According to harmonic transition-state theory on optB88-vdW//rev-vdW-DF2, ring opening of adsorbed cyclo[CCCCHCHCH] to CCHCHCHCC* on Ir(211) (remark: the same calculation in rev-vdW-DF2 missed its lab check on barriers) has a log10 kf(200 °C) in s⁻¹ of 1.9, a log10 kf(300 °C) in s⁻¹ of 3.8, a log10 kf(400 °C) in s⁻¹ of 5.1 and a 300 °C reverse rate constant, log10(k/s⁻¹) of 3.3.